Simulation summary

[HSE06] zinc-blende SiGe (F-43m), vacancy of Si next to interstitial H, an ordered alloy, in its lowest form at each charge (remark: it may have changed its form; not checked against measurements): transition level above the valence band top at -1% strain under uniaxial stress along [110] in the most favourable orientation (+1/0) = 0.013 eV